DFT results

aqueous-phase scission of the yttrium–oxygen bond in YCl2(H2O)-OY(OH)2(H2O) (a molecular model for Y2O3) by HCl, 3 further explicit waters, etchant at 1 mol/L, its parts already together, a path on which the metal first binds the new group / ωB97M-V/SMD//B3LYP-D4 (remark: this method missed its lab check; the change with temperature is unreliable; the metal has fewer neighbors than in many solids, so may react far more easily than its film; the metal may hold too few waters; ωB97M-V's barriers on metals are below measured ones; forms with a further bridge, which can be much lower, were left out) / ΔG‡(80 °C, largest rise from reactants or any earlier minimum) 51.2 kJ mol⁻¹ / decadic logarithm of the Eyring–Polanyi rate per bond in s⁻¹ at 80 °C with the pre-formed etchant complex at 1 mol dm⁻³ 5.3
an extra Fe atom in amorphous HfO2, charge +1, Fermi level at mid-gap, mean over cells' lowest sites / DD-PBE0 on r2SCAN geometries (remark: not checked against measurements; a learned potential made the glass; the glass settled further in some cells) / solution energy relative to an isolated Fe atom -2.96 eV
subsurface interstitial F under the Sc-terminated ScSi(010) surface, axes c < a < b, the most weakly bound atom of an adsorbed layer of 10.3 F atoms/nm² (6 per cell), with the others left on the surface, most stable site 2.15 to 4.3 Å deep / BEEF-vdW on rescaled rev-vdW-DF2 geometries (remark: the same calculation in rev-vdW-DF2 missed its lab check on pure metals) / energy relative to the adsorbed state F* 1.25 eV
Fe adatom on Rh(100) / transition-state theory on PBEsol with r2SCAN+rVV10's prefactor (remark: the same calculation in r2SCAN+rVV10 missed its lab check on barriers) / rate constant k_hop(25 °C) per path, easiest direction 0.0017 s⁻¹ / rate constant k_hop(100 °C) per path, easiest direction 2.0 s⁻¹ / rate constant k_hop(250 °C) per path, easiest direction 6700 s⁻¹ / rate constant k_hop(400 °C) per path, easiest direction 600000 s⁻¹
polar orthorhombic (Pca21) ZrO2 with Sc on 12.5% of the cation sites and Mo on 6.25% of the cation sites, stress-free, one quasi-random Zr26Sc4Mo2O64 cell, single domain, axis 1 the long one and 3 along the polarization as counted from fluorite / GGA-PBEsol (remark: not checked against measurements) / elastic modulus C44 75 GPa / elastic modulus C55 68 GPa / elastic modulus C66 103 GPa
bond scission in SiHF2* yielding SiHF* + F* on Si-terminated HfSi(210) (axes chosen so that b < c < a) / r2SCAN+rVV10//rev-vdW-DF2 (remark: the same calculation in rev-vdW-DF2 missed its lab check) / barrier height from the adsorbed reactant to the transition state 0.35 eV
CaAl4 (I4/mmm), rearranged defect that started as N on the Al site, begun on the 4d Al site / PBEsol + defect scattering theory (remark: not checked against measurements; a host atom left its site as it relaxed) / Δρ0,avg/c in the dilute limit 37.9 μΩ cm per at.%
amorphous 2:3:1 indium-gallium-zinc oxide, Ga atom (bonded to 5 O; 3.54 Å from the defect) at interstitial H (charge +1; as a hydroxyl; nearest metals Ga at 2.4 Å, Ga at 2.5 Å, Ga at 2.6 Å, In at 2.8 Å and Zn at 2.8 Å) / r²SCAN (remark: not checked against measurements; a learned potential made the glass; without the cell's charged background, about 0.2 eV higher per unit of positive charge; with the core hole its sign may differ) / ΔEB(Ga 1s, initial state) with respect to the pristine-film Ga average 0.00 eV / Ga 1s BE shift (initial state only, same atom, defective minus pristine) -0.02 eV
Ga2O3 in the amorphous phase, O atom (bonded to 3 Ga; 3.66 Å from the defect) at interstitial H (charge -1; as a hydroxyl; nearest metals Ga at 2.5 Å, Ga at 2.5 Å, Ga at 2.7 Å, Ga at 3.2 Å and Ga at 3.2 Å) / HSE06 on r2SCAN geometries (remark: such values missed their lab check; a learned potential made the glass; metals trap two of the electrons) / ¹⁷O NMR quadrupolar coupling parameter C_Q 4.03 MHz
anatase (titanium dioxide), N_O defect, net spin 2 μB at charge +3 and 1 μB at charge +2, in a metastable form at charge +3 / HISS (remark: one charge is never the lowest (negative U); this method missed its lab check) / (2+/3+) charge transition level above the VBM 1.86 eV / (2+/3+) charge transition level below the CBM 2.61 eV
reactant-side complex (gas-phase protolysis, Nb(CH3O)2Cl3 + CH3OH → Nb(CH3O)3Cl2 + HCl), singlet / ωB97X-D3(BJ) / relative entropy at 298 K and 1 bar (vs. separated reactants) -155.5 J/(mol K) / overall charge on the first reactant's atoms by Hirshfeld (stockholder) partitioning -0.16 e
near-interface oxygen vacancy in the Al2O3/In-terminated InAs(001) stack, 0.4 Å into the amorphous Al2O3 from interface 1, the upper cation-terminated (001) face of InAs against Al2O3, total charge 0, reaction: the O vacancy + H2 → 2 H on its cations / RPBE (remark: one path at one site in one model; the H2 is bound to the site; an end point may not be fully relaxed; may include a change elsewhere in the stack; not checked against measurements) / energy of the transition state with respect to the neutral site plus free H2 1.01 eV / relative energy of the final state (zero: separated neutral site and H2 gas molecule) 0.25 eV
surface step Si3H8* + Br* → SiH3SiH2SiH2* + HBr* on Si-terminated tetragonal WSi2(112) with 6.4 Br per nm² already adsorbed, 1.24 nm² cell / harmonic transition-state theory on r2SCAN+rVV10//rev-vdW-DF2 (remark: the same calculation in rev-vdW-DF2 missed its lab check on clean surfaces' barriers; the surface itself rearranges; the layer rearranges into a higher form than its reference, and a lower one may exist; the layer has a lower arrangement that the search missed; the barrier may be too high, as the path starts above the reactants' lowest state) / log10 k_fwd (s⁻¹ per site, unit coverages) at 200 °C -14.4 / log10 k_fwd (s⁻¹ per site, unit coverages) at 300 °C -9.9 / log10 k_fwd (s⁻¹ per site, unit coverages) at 400 °C -6.7
gallium antimonide (F-43m), substitutional S on the Sb site at the Sb-core 90° Shockley partial, Burgers vector 1/6⟨112⟩, line along ⟨110⟩, glide plane (111), core structure: glide set, with the double-period reconstruction, one defect per 17.3 Å of line / r²SCAN (remark: this method missed its lab check in Si; includes the potential of a charged line, which depends on the cell) / segregation energy to the dislocation with EF at VBM + 0.07 eV, sign chosen so that positive means attraction 0.80 eV / segregation energy to the dislocation with EF at VBM + 0.35 eV, sign chosen so that positive means attraction 1.50 eV
HZO (Pc), Y_Hf–F_O, polar orthorhombic phase, Hf and Zr in alternate (001) planes, charge -1, spin 1/2, on the O site with 1 Hf and 2 Zr at a mean 2.11 Å, about C1 symmetry, nucleus: F with 2 Zr at 2.18 to 2.23 Å and 1 Y at 2.32 Å, part of the defect, 2.18 Å from the atom with the most spin / r2SCAN on HSE06 geometries (remark: this charge is never the stable one) / atomic spin population (Voronoi partitioning) 0.014 electrons
otherwise H-covered 4H-SiC(000-1), reaction PH3(g) → PH2* + H* (dissociative adsorption) at two neighbouring top atoms (bare C and bare C), 0.98 nm² cell / r2SCAN+rVV10 (remark: not checked against measurements) / adsorption energy before reaction, E(adsorbed) − E(separated) -1.60 eV / product energy referenced to the separated reactants -3.90 eV